Calculated properties

Task: estimate the PBEsol ΔSCF on r²SCAN geometries result for substitutional Sn neighboring substitutional Al in cubic diamond (C) (charge +1, atom: Sn with 6 C at 1.95 to 2.37 Å and 1 Al at 2.30 Å, part of the defect) (remark: such values missed their lab check, which had only other elements; one k-point can split like atoms by about 0.3 eV).
Answer: ΔE_B(Sn 3d) relative to Sn_C (q = 0) 1.08 eV